DFT results

orthorhombic Ca-Mg-Pt compound CaMg2Pt in Cmcm; SevenNet-l3i5 (machine-learned potential); bulk modulus K 44 GPa
Ta3W in Immm; GGA-PBEsol; bulk modulus K 231 GPa
monoclinic gold gallium selenide (Au2GaSe3) in Cc; MACE-MPA-0 (machine-learned potential); bulk modulus K 36 GPa
cubic thallium palladium fluoride (TlPdF3) in Pm-3m; BLYP; bulk modulus K 64 GPa
tetragonal Cd-Pt-Al compound CdPt2Al in P4/mmm, same cell size and shape as MgPt2Al; GGA-PBEsol; bulk modulus K 221 GPa
Mn2HgS2Te in Imm2; GGA-PBEsol (remark: not the ground state); bulk modulus K 50 GPa
tetragonal copper niobium telluride (Cu3NbTe4) in I-42m; PET-OMAD-S (machine-learned potential); bulk modulus K 61 GPa
orthorhombic sodium tin bromide (Na2SnBr4) in Cmmm; DFT-LDA; bulk modulus K 18 GPa
Mg3CdN2O in P4/mmm; r²SCAN; bulk modulus K 123 GPa
trigonal MnSeTe in P3m1; rVV10; bulk modulus K 38 GPa
trigonal Mg3SeTe2 in P-3m1; GGA-PBEsol; bulk modulus K 55 GPa
monoclinic Au-Ag compound Au2Ag3 in P2/m; SevenNet-l3i5 (machine-learned potential); bulk modulus K 110 GPa